Relaxed structures from a DFT study of the aqueous equilibrium [Mn(HSO4)(H2O)5]⁺ ⇌ [Mn(SO4)(H2O)5] + H⁺; ligand, in any protonation state: sulfate

They can include metastable forms and fragments. Learned potentials proposed many of the starting structures.

A dissolved species (11 H, 1 Mn, 9 O and 1 S atoms, charge +1, sextet), relaxed in B3LYP-D4 in a continuum of water:
22
pbc="F F F"
Mn -0.627 -0.175 0.096
O 0.394 0.488 -1.729
S 1.68 1.211 -1.853
O 2.07 1.46 -3.219
O 2.784 0.196 -1.306
O 1.706 2.382 -0.98
O -1.476 -0.943 1.973
O -0.854 -2.141 -0.856
O 1.453 -0.778 0.854
O -0.238 1.84 0.902
O -2.6 0.452 -0.63
H 2.465 -0.207 -0.452
H -0.876 -1.026 2.732
H -2.275 -0.511 2.316
H -0.207 -2.376 -1.541
H -0.916 -2.918 -0.277
H 1.586 -1.735 0.966
H 1.722 -0.376 1.698
H 0.03 1.896 1.832
H 0.491 2.25 0.382
H -3.303 -0.214 -0.699
H -3.011 1.226 -0.211

A dissolved species (9 H, 1 Mn, 8 O and 1 S atoms, charge +1, sextet), relaxed in B3LYP-D4 in a continuum of water:
19
pbc="F F F"
Mn -0.2 -0.275 -0.276
O 1.102 1.669 -0.474
S 0.386 2.378 0.604
O -0.868 1.634 0.846
O 1.269 2.202 1.919
O 0.252 3.799 0.448
O -1.542 -1.786 0.473
O 1.208 -1.326 -1.53
O -1.527 0.308 -1.889
O 1.055 -0.561 1.584
H -1.178 -2.578 0.903
H 0.946 -2.179 -1.913
H 1.888 -1.045 1.454
H -1.814 -0.364 -2.529
H -2.266 -2.096 -0.094
H 1.616 -0.825 -2.256
H 0.607 -1.006 2.324
H -2.323 0.819 -1.665
H 1.391 1.231 2.074

A dissolved species (11 H, 1 Mn, 9 O and 1 S atoms, charge +1, sextet), relaxed in B3LYP-D4 in a continuum of water:
22
pbc="F F F"
Mn -0.03 0.301 0.568
O 0.898 0.664 -2.912
S -0.517 0.358 -2.716
O -1.391 0.813 -3.769
O -0.962 0.763 -1.364
O -0.659 -1.231 -2.745
O -2.008 -0.352 1.257
O -0.364 2.321 1.353
O 0.371 -1.789 -0.297
O 1.875 0.936 -0.341
O 0.958 -0.36 2.417
H 1.783 0.889 -1.32
H -0.253 -1.61 -1.916
H -2.652 -0.624 0.582
H -2.057 -1.027 1.954
H -0.944 2.43 2.125
H 0.416 2.871 1.531
H -0.101 -2.511 0.151
H 1.307 -2.056 -0.311
H 2.663 0.416 -0.12
H 0.735 0.104 3.24
H 0.929 -1.307 2.634

A dissolved species (11 H, 1 Mn, 9 O and 1 S atoms, charge +1, sextet), relaxed in B3LYP-D4 in a continuum of water:
22
pbc="F F F"
Mn 0.265 -0.117 -0.576
O 0.832 -0.175 3.003
S 0.507 1.153 2.487
O 1.016 2.252 3.27
O 0.834 1.253 1.046
O -1.078 1.312 2.568
O 2.226 0.019 -1.549
O -1.77 -0.268 0.473
O -0.485 -1.529 -2.083
O 0.979 -1.737 0.734
O -0.436 1.647 -1.681
H 0.982 -1.413 1.664
H -1.501 0.726 1.88
H 2.777 -0.78 -1.576
H 2.265 0.396 -2.443
H -2.515 0.093 -0.038
H -2.041 -1.165 0.731
H -1.441 -1.558 -2.249
H -0.066 -1.521 -2.959
H 0.471 -2.564 0.737
H -0.637 2.435 -1.151
H -1.185 1.543 -2.29

A dissolved species with 12 outer waters (35 H, 1 Mn, 21 O and 1 S atoms, charge +1, sextet), relaxed in B3LYP-D4 in a continuum of water:
58
pbc="F F F"
Mn 0.371 0.217 0.388
O 1.611 0.705 4.57
S 0.91 1.449 3.537
O 0.952 2.897 3.727
O 1.333 1.079 2.175
O -0.6 0.998 3.671
O 2.352 -0.558 -0.259
O -1.568 0.945 1.283
O -0.553 -0.604 -1.433
O 0.021 -1.554 1.61
O 0.635 2.185 -0.631
H 0.711 -1.849 2.258
H -1.072 0.989 2.765
H 2.23 -1.413 -0.752
H 2.713 0.071 -0.927
H -1.869 1.868 1.035
H -2.306 0.31 1.092
H -1.424 -0.228 -1.706
H 0.03 -0.598 -2.233
H -0.388 -2.324 1.166
H 0.688 2.923 0.025
H -0.156 2.392 -1.189
O -3.065 0.367 -1.88
H -3.596 -0.007 -2.598
H -3.379 -0.061 -1.047
O -3.365 -0.919 0.512
H -4.147 -1.197 1.012
H -2.834 -1.737 0.334
O 1.264 -0.629 -3.451
H 1.844 0.124 -3.186
H 1.04 -0.492 -4.383
O 1.928 -2.761 -1.783
H 1.093 -3.158 -1.49
H 1.677 -2.177 -2.532
O -2.166 3.47 0.671
H -1.296 3.844 0.936
H -2.097 3.384 -0.305
O 4.039 -1.243 1.812
H 3.496 -0.98 1.031
H 4.624 -1.945 1.49
O -1.567 -2.867 -0.177
H -1.77 -3.694 -0.672
H -1.153 -2.245 -0.814
O 2.709 1.337 -2.193
H 3.423 1.946 -2.433
H 2.035 1.863 -1.698
O 0.482 4.147 1.281
H 0.707 3.809 2.177
H 0.881 5.028 1.216
O -1.686 2.733 -1.958
H -2.246 1.924 -2.026
H -1.77 3.201 -2.802
O 1.964 -1.985 3.458
H 2.762 -1.794 2.907
H 1.844 -1.168 3.98
O -2.188 -5.217 -1.488
H -1.414 -5.727 -1.774
H -2.695 -5.07 -2.303
